First-principles data

optB86b-vdW gives Ta2TeSe3 (R3m) a density of 8.70 g/cm³, an energy above competing phases of 22 meV/atom and a states at Fermi level of 0.96 per eV per atom.
r²SCAN+U fit to orders, Monte Carlo gives monoclinic CoVF8 (P2_1, monoclinic) (transition: Néel) a Néel temperature by the fit to orders of 163 K.
r²SCAN predicts that orthorhombic EuMgGa (Pnma, orthorhombic) has a density of 5.38 g/cm³, an energy above competing phases of -26 meV/atom, a cohesive energy of 2.65 eV/atom and a states at Fermi level of 0.84 per eV per atom.
r²SCAN+rVV10 gives monoclinic Sc3CNCl2 (P2/m, monoclinic) a density of 3.46 g/cm³, an energy above competing phases of 43 meV/atom and a cohesive energy of 5.91 eV/atom.
r²SCAN predicts that monoclinic Rb3K5O4 (Cm, monoclinic) has a formation energy of -1.1 eV per atom.
r²SCAN gives cubic K3InBr3Cl (Pm-3m, cubic) an electronic permittivity by r2SCAN of 3.35.
HSEsol predicts that tetragonal Cs2AgAuBr6 (I4/mmm, tetragonal) has a magnetic moment of 0.0 μB per atom.
r²SCAN gives monoclinic AgSiF6 (P2_1, monoclinic) a formation energy of -2.6 eV per atom.
r²SCAN gives trigonal Nb3Ru3Sb2As (P3m1, trigonal) a magnetic moment of 0.0 μB per atom.
r²SCAN predicts that rhombohedral Y2Pt3Cu14 (R32, rhombohedral) has a volume of 14 Å³ per atom.
HSE06 predicts that orthorhombic CsCuZrSe3 (Cmcm, orthorhombic) has a calculated band gap of 1.1 eV.
r²SCAN+rVV10 gives rock-salt manganese(II) oxide a magnetic moment of 0.0 μB per atom.
r²SCAN predicts that monoclinic Li2CoCrS4 (C2/m, monoclinic) has a largest atomic moment of 2.64 μB, a magnetisation of 0.00 T and a lead of parallel spins over the best other order of -16 meV per magnetic atom.
r²SCAN+rVV10 gives rhombohedral TlAlTi3O8 (R-3m, rhombohedral) a shear modulus of 34 GPa and a Young's modulus of 87 GPa.
r²SCAN0 gives NaCaBe2F7 (P-1) a formation energy of -3.7 eV per atom.
r²SCAN+rVV10 gives rhombohedral Gd2NBr2 (R-3m, rhombohedral) a magnetic moment of 2.9 μB per atom.
PBE predicts that cubic NaHfMnH6 (F-43m, cubic) has a calculated band gap of 1.6 eV.
r²SCAN+rVV10 predicts that hexagonal MnNiAs (P-62m, hexagonal) has a volume of 13 Å³ per atom.
r²SCAN+rVV10 gives CsCd2Te3 (P42/mmc) a density of 5.36 g/cm³, an energy above competing phases of 152 meV/atom, a cohesive energy of 2.41 eV/atom and a states at Fermi level of 0.23 per eV per atom.
r²SCAN+D4 predicts that triclinic H3IO2 (P-1, triclinic) has a calculated band gap of 2.7 eV.
PBE predicts that trigonal PdPtF6 (P-31c, trigonal) has a magnetic moment of 0.0 μB per atom. Experimentally, PdPtF6 (phase not stated) has a saturation moment per atom of 0.212 μB (4.2 K).
r²SCAN predicts that rhombohedral FeVF6 (R-3, rhombohedral) has a volume of 13 Å³ per atom.
r²SCAN gives hexagonal TaV2H2 (P-6m2, hexagonal) a volume of 10 Å³ per atom.
r²SCAN gives KTcO(PO4) (C2/c) a density of 4.11 g/cm³, an energy above competing phases of 37 meV/atom and a cohesive energy of 5.21 eV/atom.